Simulation summary

According to PBEsol, Si: silicon with 1 B, 1 O and 1 H added, and 2 Si removed, structure 0cd6e2 has an energy relative to the starting structure of 0.57 eV.